Computed values

HSE06 run on Si2GeC [P-4m2] (remark: doubtful: the cell and its end members may not have kept one structure) finished: formation energy referenced to the F4̄3m phases of SiC and SiGe = 468.9 meV/atom
HSE06 run on Si4GeC3 [P-43m] (remark: doubtful: it includes the strain energy of another functional's geometry) finished: formation energy referenced to the F4̄3m phases of SiC and SiGe = 440.0 meV/atom